Calculated properties

Compound & Symmetry & Theory & Result \\
\hline
lithium titanium oxide Li$_6$Ti$_2$O$_7$ & P$\bar{1}$ & DFT (r2SCAN) & average Li Bader charge 0.89 e; average Ti Bader charge 2.30 e; average O Bader charge -1.42 e \\
AuRhBr4 & C2/c & r²SCAN+rVV10 & average Au Bader charge 0.24 e; average Rh Bader charge 0.70 e; average Br Bader charge -0.23 e \\
CrN$_2$Se$_2$ & C2/m & r²SCAN+rVV10 & average Cr Bader charge 1.19 e; average N Bader charge -0.01 e; average Se Bader charge -0.58 e \\
intermetallic Y$_2$Ni$_2$Al & Immm & DFT (r2SCAN) & average Y Bader charge 1.51 e; average Ni Bader charge -1.64 e; average Al Bader charge 0.25 e \\
intermetallic TiVMo$_2$ & P4/mmm & DFT (r2SCAN) & average Ti Bader charge 1.09 e; average V Bader charge 0.62 e; average Mo Bader charge -0.85 e \\
calcium rhodium hydride Ca$_2$RhH$_5$ & I4mm & DFT (r2SCAN) & average Ca Bader charge 1.48 e; average Rh Bader charge -0.61 e; average H Bader charge -0.47 e \\
calcium gold arsenide Ca$_8$Au$_3$As$_2$ & Cmmm & DFT (r2SCAN) & average Ca Bader charge 1.34 e; average Au Bader charge -2.10 e; average As Bader charge -2.23 e \\
C6H3N5 & P21/c & r²SCAN+rVV10 & average C Bader charge 0.43 e; average H Bader charge 0.16 e; average N Bader charge -0.61 e \\
Sr$_3$Ta$_2$O$_2$N$_4$ & I4/mmm & DFT (r2SCAN) & average Sr Bader charge 1.53 e; average Ta Bader charge 2.53 e; average O Bader charge -1.36 e; average N Bader charge -1.73 e \\
intermetallic Co$_3$Sn$_4$ & R$\bar{3}$m & DFT (r2SCAN) & average Co Bader charge -0.34 e; average Sn Bader charge 0.26 e \\
YbNi2F8 & C2 & r²SCAN+U & average Yb Bader charge 2.35 e; average Ni Bader charge 1.63 e; average F Bader charge -0.70 e \\
Co2HfSi & Fm-3m & DFT (r2SCAN) & average Co Bader charge -0.56 e; average Hf Bader charge 1.50 e; average Si Bader charge -0.38 e \\
strontium silver antimonide Sr$_3$Ag$_7$Sb$_4$ & C2/m & DFT (r2SCAN) & average Sr Bader charge 1.41 e; average Ag Bader charge -0.20 e; average Sb Bader charge -0.71 e \\
cesium lithium lanthanum selenide CsLiLa$_2$Se$_4$ & Cmcm & r²SCAN+rVV10 & average Cs Bader charge 0.79 e; average Li Bader charge 0.87 e; average La Bader charge 1.85 e; average Se Bader charge -1.34 e \\
Mg$_2$BN$_2$Br & C2/c & DFT (r2SCAN) & average Mg Bader charge 1.72 e; average B Bader charge 2.21 e; average N Bader charge -2.38 e; average Br Bader charge -0.89 e \\
intermetallic BaPt$_4$Zn$_9$ & I4/mcm & DFT (r2SCAN) & average Ba Bader charge 1.33 e; average Pt Bader charge -1.07 e; average Zn Bader charge 0.33 e \\
intermetallic MnZnAl$_2$ & I4/mmm & DFT (r2SCAN) & average Mn Bader charge -0.44 e; average Zn Bader charge -0.50 e; average Al Bader charge 0.47 e \\
barium fluoride BaF$_3$ & R$\bar{3}$m & DFT (r2SCAN) & average Ba Bader charge 1.75 e; average F Bader charge -0.58 e \\
BaSrNiCu & R3m & r²SCAN+rVV10 & average Ba Bader charge 0.85 e; average Sr Bader charge 0.82 e; average Ni Bader charge -0.90 e; average Cu Bader charge -0.77 e \\
La2Ir2Ga & Immm & DFT (r2SCAN) & average La Bader charge 1.42 e; average Ir Bader charge -1.44 e; average Ga Bader charge 0.06 e \\
yttrium silver tin selenide YAg$_2$SnSe$_4$ & P2/m & DFT (r2SCAN) & average Ag Bader charge 0.42 e; average Y Bader charge 1.96 e; average Sn Bader charge 1.09 e; average Se Bader charge -0.97 e \\
Cu$_2$HgSiTe$_2$Se$_2$ & C2 & r²SCAN+rVV10 & average Cu Bader charge 0.32 e; average Hg Bader charge 0.28 e; average Si Bader charge 1.42 e; average Te Bader charge -0.34 e; average Se Bader charge -0.84 e \\
ruthenium tetroxide (RuO$_4$) & C2/c & r²SCAN+rVV10 & average Ru Bader charge 2.44 e; average O Bader charge -0.61 e \\
intermetallic La$_3$Cu$_4$In$_2$ & C2/m & DFT (r2SCAN) & average La Bader charge 1.32 e; average Cu Bader charge -0.68 e; average In Bader charge -0.62 e \\
CsKGa2H8 & R-3 & DFT (r2SCAN) & average Cs Bader charge 0.84 e; average K Bader charge 0.86 e; average Ga Bader charge 1.04 e; average H Bader charge -0.47 e \\
intermetallic Mg$_4$IrCu$_2$ & R$\bar{3}$m & DFT (r2SCAN) & average Mg Bader charge 1.51 e; average Ir Bader charge -2.64 e; average Cu Bader charge -1.70 e \\
intermetallic Sc$_3$CoSn$_3$ & C2/m & DFT (r2SCAN) & average Sc Bader charge 1.47 e; average Co Bader charge -0.87 e; average Sn Bader charge -1.18 e \\
barium lanthanum boride Ba$_3$LaB$_{24}$ & P4/mmm & DFT (r2SCAN) & average Ba Bader charge 1.41 e; average La Bader charge 1.83 e; average B Bader charge -0.25 e \\
C$_{12}$H$_{22}$CdN$_4$O$_{14}$ & P$\bar{1}$ & r²SCAN+rVV10 & average N Bader charge -1.32 e; average H Bader charge 0.47 e; average Cd Bader charge 1.38 e; average C Bader charge 0.91 e; average O Bader charge -1.25 e \\
zirconium gallium germanide Zr$_2$GaGe & P2$_1$/m & DFT (r2SCAN) & average Zr Bader charge 1.34 e; average Ga Bader charge -1.16 e; average Ge Bader charge -1.53 e \\
ammonium squarate ((NH$_4$)$_2$C$_4$O$_4$) & P2$_1$/c & r²SCAN+rVV10 & average C Bader charge 0.86 e; average H Bader charge 0.51 e; average O Bader charge -1.27 e; average N Bader charge -1.21 e \\
VRhPt6 & P4/mmm & DFT (r2SCAN) & average V Bader charge 1.43 e; average Rh Bader charge 0.23 e; average Pt Bader charge -0.28 e \\